Computed values

Q: What does RPBE at r2SCAN's lattice give for interstitial carbon in gallium arsenide (charge 0, Cs but nearly C2v symmetry, local vibrational mode: the highest of 2, mainly a stretch of As-C) (remark: the ground state's spin is unsure)?
A: The ω_harm (64-site cell, 1 k-point) is 788 cm⁻¹.